Calculated properties

amorphous InGaZnO4 of low density (5.24 g/cm³), O atom (bonded to 2 Ga and 1 Zn; 3.98 Å from the defect) at an O vacancy (charge 0; the missing O was bonded to 1 In, 1 Ga and 2 Zn; nearest metals Ga at 1.5 Å, In at 1.9 Å, Zn at 2.4 Å, Zn at 2.5 Å and Zn at 3.6 Å) / HSE06 on r²SCAN geometries (remark: such values missed their lab check; a learned potential made the glass) / C_Q(¹⁷O): 4.82 MHz